Calculated properties

r2SCAN predicts that Bi2TeS2 [R3m] has an energy of formation of -0.36 eV/atom.